Computed values

PBEsol ΔSCF on r2SCAN+rVV10 geometries run on AlN(0001) with 0.75 F per top-layer Al atom, surface Al atom (bonded to 3 N, and to S of the adsorbate; 1.7 Å below the adsorbate-free surface's top heavy atom) beside intact adsorbed H2S, at a coverage of 1.00/nm² (remark: its lab check passed, but had no case like this; the slab has an unscreened polarization field; the slab's own field lowers the top's lines by roughly 0.55 eV against the substrate's; its calibration, in a metal, may not carry over; a bond of the surface opens) finished: Al 2p3/2 BE (vs. E_vac of the adsorbate-free surface, one-point calibration to experiment) = 80.02 eV
RPBE on r2SCAN geometries run on V2N (P-31m), interstitial Fe (remark: not checked against measurements) finished: dissolution energy of Fe, referenced to bulk Fe = 3.35 eV
PBE0-D3(BJ) on r2SCAN+rVV10 geometries run on amorphous Al3O3N, reaction Al-O + H2 → Al-H + H-O of one molecule with one Al-O bond, at one 1.79 Å bond picked as typical, with the attacked Al bonded to 2 O and 2 N, and the leaving O to 3 Al at angles of 119° and 139° to the bond (remark: a learned potential made the glass) finished: calculated band gap Eg at Γ of the pristine host (no molecule present) = 5.47 eV, calculated Γ-point band gap of the supercell in the pre-reaction complex = 5.55 eV
DFT-PBEsol run on titanium diffusion along the (001) Σ5 twist boundary in fcc Al (remark: the same calculation in r2SCAN missed its lab check) finished: segregation energy referenced to the solute's lowest-energy site in bulk Al (negative values favor segregation) = -0.22 eV
DFT (r2SCAN) run on amorphous In-Ga oxide (In:Ga = 1:2), In atom (neighbours O at 2.04, 2.15, 2.17, 2.31 and 2.34 Å; nearest metal Ga at 3.39 Å; 1.57 Å from the defect) at an O vacancy (charge +2; the missing O was bonded to 2 In and 1 Ga; nearest metals In at 1.6 Å, Ga at 2.6 Å, In at 2.6 Å, Ga at 3.1 Å and Ga at 3.6 Å) (remark: not checked against measurements; a learned potential made the glass; includes a lasting rearrangement of the glass; without the cell's charged background, about 0.2 eV higher per unit of positive charge; with the core hole its sign may differ) finished: initial-state In 1s core-level binding energy shift relative to the In average in the defect-free film = 0.73 eV, initial-state contribution to the In 1s binding energy shift, referenced to the same atom with no defect present = 0.60 eV
LAK on r2SCAN geometries run on In-Ga-Zn oxide (amorphous, 2:1:3 metal atomic ratio), O atom (bonded to 1 Ga and 3 Zn; 3.18 Å from the defect) at an O vacancy (charge +2; the missing O was bonded to 3 In and 1 Zn; nearest metals In at 2.3 Å, In at 2.3 Å, In at 2.4 Å, Zn at 2.8 Å and Zn at 3.3 Å) (remark: such values missed their lab check; a learned potential made the glass) finished: ¹⁷O C_Q = 2.78 MHz
rev-vdW-DF2 run on (101) surface of α-cristobalite SiO2 with 4.9 Q³ silanols/nm², band of the Si-O stretch of OH bonded to Hf and Si (one mode per cell) at the reacting site after the step O-Hf(OMe)3* + H2O → O-Hf(OH)(OMe)2* + MeOH (earlier: Hf(OMe)4 monomer binds at O-H and loses OMe as MeOH), cell covering 1.6 square nanometres (remark: not checked against measurements; the product may have lower forms) finished: IR intensity per cell from the dynamic dipole normal to the surface = 56 km/mol
RPBE//r2SCAN+rVV10 run on (110)-oriented ZnF2 surface, ligand transfer F* + AlCl2(CH3) → Cl* + AlFCl(CH3), which hands Cl to a top Zn atom (originally bonded to 5 F), simulation cell with a 1.65 nm² cross-section parallel to the surface (remark: not checked against measurements) finished: binding energy of the reactant on the surface before reaction (negative if bound) = -1.00 eV, reaction energy from the separated reactants to the separated products = -0.31 eV
r2SCAN ΔSCF on r2SCAN+rVV10 geometries run on Ru(0001)-p(2×2)-O (θ = 1/4, hcp sites), surface Ru atom (bonded to O and 9 Ru, and to 2 C and Co of the adsorbate; 1.0 Å below the adsorbate-free surface's top heavy atom) beside reacted dicobalt hexacarbonyl tert-butylacetylene (split into C12H9Co2O6 (on O and Ru) and H (on Ru)), at a coverage of 0.57/nm² (remark: its lab check passed, but had no case like this; other products may be lower) finished: binding energy of the Ru 3d5/2 photoemission line (zero at the Fermi level, calibrated using one measured line) = 280.13 eV, Ru 3d5/2 binding energy shift relative to the substrate peak = 0.13 eV, initial-state contribution to the Ru 3d5/2 core-level shift relative to the substrate peak = 0.16 eV, core-hole screening contribution to the Ru 3d5/2 BE shift relative to the substrate signal = -0.03 eV
PBE0-D3(BJ)//ωB97X-D3(BJ) run on reactant complex of the gas-phase reaction MoCp2 + SiH3NHSiH3 → MoH(N(SiH3)2)Cp2, triplet; second reactant: a molecular model of an imide bridge; surface modeled: silicon nitride (remark: not checked against measurements) finished: relative enthalpy ΔH at 298 K (isolated reactants taken as zero) = -29.6 kJ/mol
LAK on r2SCAN geometries run on amorphous In-Zn-O with In:Zn = 1:2, O atom (bonded to 2 In and 2 Zn; 3.14 Å from the defect) at interstitial H (charge -1; as H on metal; nearest metals In at 1.9 Å, In at 2.0 Å, Zn at 2.8 Å, In at 2.9 Å and Zn at 3.1 Å) (remark: such values missed their lab check; a learned potential made the glass; usually not the lowest form at this charge) finished: ¹⁷O C_Q = 3.41 MHz
hybrid DFT (HSE06) run on 2 added Cl at a regular Si-Si bond near the nitridated SiO2/Si(001) interface, z = 1.2 Å into Si, with z = 0 at interface 1 (remark: one site in one model) finished: net spin polarization N↑ − N↓ in charge state +1 = 1 Bohr magnetons, largest Hirshfeld atomic magnetic moment, on Si, in charge state +1 = 0.29 Bohr magnetons
DFT (r2SCAN) run on O vacancy with added 2 F near the interface of SiO2 on the polar faces of 4H-SiC, 0.7 Å from interface 2 on the amorphous SiO2 side, C-face (000-1) 4H-SiC/SiO2 interface (remark: one site in one model; its depth differs with its charge; not checked against measurements) finished: total energy gain from adding 2 free F atoms, charge state -1 throughout = 10.24 eV, binding energy (positive if bound) relative to 2 free F atoms (Fermi level at the CBM of 4H-SiC) = 9.97 eV
rev-vdW-DF2 run on substitutional Zr at the Si site 2.6 Å below the Si/Ti-terminated Ti5Si3(0001) surface (remark: this method missed its lab check on pure metals) finished: substitution energy of Zr for Si relative to bulk Zr and bulk Si = 3.49 eV, solute segregation energy (zero at the corresponding site 5.1 Å deep, negative where this site is more stable) = -0.33 eV
DFT (r2SCAN) run on 4H-silicon carbide (P6_3mc), Ga_Si-V_Si, first defect on the hexagonal (h) and second on the cubic (k) Si site, net magnetic moment 3 μB when the charge is -2 and 2 μB when it is -3 (remark: the spin is unsure; the pair isn't bound at some charges; such energies were too low in their lab check) finished: vertical photoionisation energy for electron release from charge state -3 = 0.62 eV, vertical emission energy for radiative hole capture at charge state -3 = 1.99 eV, vertical excitation energy from the VBM to the defect level, initial charge state -2 = 2.56 eV
transition-state theory with Eckart tunneling on PBE0-D3(BJ)//ωB97X-D3(BJ) run on Hf(CH3O)3(HCHO) + CH4 abstraction channel of the gas-phase Hf(CH3O)4 + CH3 reaction (remark: not checked against measurements) finished: common logarithm of the high-pressure limiting rate coefficient in cm³ molecule⁻¹ s⁻¹ at 100 °C = -15.8, common logarithm of the high-pressure limiting rate coefficient in cm³ molecule⁻¹ s⁻¹ at 200 °C = -15.2, common logarithm of the high-pressure limiting rate coefficient in cm³ molecule⁻¹ s⁻¹ at 300 °C = -14.7, common logarithm of the high-pressure limiting rate coefficient in cm³ molecule⁻¹ s⁻¹ at 400 °C = -14.3
hybrid DFT (HSE06) run on zirconium silicate (ZrSiO4) (I4_1/amd), point defect Al_Si, charge +1, spin 1, about C2 symmetry, nucleus: Si with 4 O at 1.62 to 1.63 Å, 3.28 Å from the atom with the most spin, mean of 2 alike (remark: a lower, rearranged state exists; the isotropic part lacks core polarization) finished: isotropic hyperfine constant a(²⁹Si) = 1.75 MHz, silicon-29 dipolar hyperfine coupling constant (A∥ − A_iso)/2 = -0.21 MHz
r2SCAN with HSE06 band edges run on β-Ga2O3 (C2/m), interstitial Cl (remark: a lower state may be missing; the carriers may be the host's own; a charge may not be stable; the host's gap may be too narrow) finished: trap level Et − Ev (2+/+) = 0.55 eV, trap depth Ec − Et (2+/+) = 3.64 eV
ωB97M-V/SMD//B3LYP-D4 run on the aqueous cleavage of the Zn-O bond of Zn(OH)(H2O)2-OZn(OH)(H2O)2 (a cluster model of an oxide of In, Ga, Zn or Sn, such as IGZO or ITO) by HF2⁻ with NH4⁺, 3 further explicit waters, etchant at 1 mol/L, its parts already together, a path on which the metal first binds the new group (remark: this method missed its lab check; the metal has fewer neighbors than in many solids, so may react far more easily than its film; the metal may hold too few waters; ωB97M-V's barriers on metals are below measured ones; forms with a further bridge, which can be much lower, were left out) finished: largest free energy barrier at 25 °C measured from the reactants or any preceding on- or off-pathway minimum = 63.1 kJ/mol, log10 of the Eyring rate constant per bond (s⁻¹) at 25 °C and 1 M preassociated etchant = 1.7
r2SCAN+rVV10 run on hydroxylated HfO2(-111) of the monoclinic phase, with 2.3 terminal and 2.3 bridging OH groups and 2.3 H2O per nm², reaction O-H* + BCl3 → O-BCl2* + HCl (first ligand exchange), calculated in a cell of 1.31 square nanometers (remark: not checked against measurements) finished: net energy change from isolated reactants to isolated products at the most favorable site examined = -1.68 eV
DD-PBE0 on HSE06 geometries run on MgO (Fm-3m), Os on Mg's site, charge -1, spin 1/2, about D4h symmetry, nucleus: Os with 6 O at 2.19 to 2.43 Å, part of the defect and with the most spin finished: net unpaired spin inside the atomic Voronoi polyhedron = 0.740 electrons
G0W0@ωB97X-D3(BJ)//ωB97X-D3(BJ) run on gaseous Ta(OMe), name: methoxotantalum (remark: not checked against measurements) finished: binding energy of occupied level 7, counted from the highest, with levels of like energy grouped = 22.9 eV, binding energy of occupied level 8, counted from the highest, with levels of like energy grouped = 31.2 eV
optB88-vdW//rev-vdW-DF2 run on reaction AlH(CH3)2* → Al(CH3)2* + H* on Al-terminated γ-TiAl(110) precovered with 4.4 N(CH3)2 per nm², 1.37 nm² of surface per periodic cell (remark: this method puts whole depositions too far uphill; the layer rearranges into a higher form than its reference, and a lower one may exist; an adsorbed state may be short-lived) finished: energy change of the surface reaction, each species adsorbed on its own = -0.98 eV
HSE06 on r2SCAN geometries run on β-Ga2O3 (C2/m) with Bi on 8.33% of the Ga sites (3.2×10²¹ cm⁻³), periodic array of neutral dopants, site beside 6 O, at the undoped r2SCAN lattice, no spin-orbit coupling (remark: not checked against measurements) finished: valence-band shift ΔEv relative to the undoped crystal, aligned at the host cores = -0.036 eV, unfolded spectral weight of the valence band maximum = 79 %, Bi character at the top of the valence band = 0.4 %
DFT (r2SCAN) run on Ir atom dissolved interstitially in amorphous TiO2, +3 charge state, average over supercells (remark: a learned potential made the glass) finished: Bader charge of Ir at the migration saddle point = 1.34 e, net spin moment at the migration saddle point = 0.0 Bohr magnetons, dNN(Ir) at the migration transition state = 1.87 Å, E_strain of the glass (transition state of migration) = 5.89 eV
DFT (r2SCAN) run on MoP (P-6m2), Sn migration by the interstitial mechanism finished: Bader charge of Sn in the lowest-energy configuration = 0.17 e, local magnetic moment on Sn in the most stable configuration = 0 Bohr magnetons, relaxation volume Ω_rel of the lowest-energy state = 27.5 Å³, shortest Sn-P distance in the lowest-energy state = 2.56 Å, shortest Sn-Mo distance in the lowest-energy state = 2.58 Å
r2SCAN on HSE06 geometries run on HZO (HfZrO4) (Pc), Y_Zr-H_i, polar orthorhombic phase, Hf and Zr in alternate (001) planes, charge +1, spin 1/2, about C1 symmetry, nucleus: O with 2 Hf at 2.10 to 2.15 Å, 1 O at 2.34 Å and 1 Y at 2.40 Å, with the most spin (remark: a lower, rearranged state exists) finished: ¹⁷O quadrupole coupling constant = -8.70 MHz, net unpaired spin inside the atomic Voronoi polyhedron = 0.536 electrons
HSE06 ΔSCF on r2SCAN geometries run on In-Ga-Zn oxide (amorphous, 1:2:1 metal atomic ratio), O atom (neighbours Ga at 1.88 Å (which has 3 O), Zn at 1.89 Å (4 O), In at 2.12 Å (5 O); 3.48 Å from the defect) at an O vacancy holding one H (charge -1; as H on metal; the missing O was bonded to 1 In and 2 Ga; nearest metals Ga at 1.7 Å, Ga at 2.1 Å, Ga at 2.5 Å, In at 3.2 Å and In at 3.4 Å) (remark: not checked against measurements; a learned potential made the glass; metals trap two of the electrons, and in HSE06 such forms are almost never as stable as charge +1; includes a lasting rearrangement of the glass; without the cell's charged background, about 0.2 eV higher per unit of positive charge) finished: O 1s BE shift vs. mean O BE of the defect-free film = -1.00 eV
transition-state theory with Eckart tunneling on PW6B95-D3(BJ)//ωB97X-D3(BJ) run on gas-phase reaction AlFI2 + HI → AlI3 + HF (remark: the same calculation in ωB97M-V missed its lab check on rates) finished: common logarithm of the high-pressure limiting rate coefficient in cm³ molecule⁻¹ s⁻¹ at 100 °C = -14.7, common logarithm of the high-pressure limiting rate coefficient in cm³ molecule⁻¹ s⁻¹ at 200 °C = -14.3, common logarithm of the high-pressure limiting rate coefficient in cm³ molecule⁻¹ s⁻¹ at 300 °C = -14.1, common logarithm of the high-pressure limiting rate coefficient in cm³ molecule⁻¹ s⁻¹ at 400 °C = -14.0
HSE06 (relaxed in HSE06) run on H interstitial in amorphous In-Ga-Zn-O (In:Ga:Zn = 1:1:2), number of atoms: 162, sample index: 1 (remark: a learned potential made the glass; not checked against measurements; the RPA puts such levels lower in energy) finished: thermodynamic (+1/-1) level measured downwards from the conduction band minimum, with the site optimized separately for each charge state = -0.47 eV
DFT (r2SCAN) run on amorphous Ga-Zn-O with Ga:Zn = 1:2, O atom (bonded to 1 Ga and 2 Zn; 3.78 Å from the defect) at an O vacancy with one H 3.8 Å away (charge -1; as H on metal; the missing O was bonded to 2 Ga and 1 Zn; the metals nearest to the vacant site are Zn at 1.7 Å, Ga at 1.8 Å, Zn at 2.1 Å, Zn at 2.4 Å and Zn at 2.8 Å) (remark: not checked against measurements; a learned potential made the glass; metals trap two of the electrons, and in HSE06 such forms are almost never as stable as charge +1; without the cell's charged background, about 0.2 eV higher per unit of positive charge; with the core hole its sign may differ) finished: initial-state O 1s core-level binding energy shift relative to the O average in the defect-free film = -0.34 eV, initial-state contribution to the O 1s binding energy shift, referenced to the same atom with no defect present = -0.34 eV
LC-ωPBE-D3(BJ)/SMD//B3LYP-D4 run on Si-H bond oxidation by HO2⁻ in water (Si cluster model Si(SiH3)3-H), microsolvated with 1 extra H2O, 1 mol·L⁻¹ etchant, oxidation in several steps (remark: this method missed its lab check; in ωB97M-V/SMD it lies below a neighboring minimum, so is no barrier from that side; with so few waters the separated reactants lie too high, so the etchant seems too reactive) finished: Gibbs free energy of the first transition state (Si-O bond formation) relative to the separated reactants at 25 °C = 35.3 kJ/mol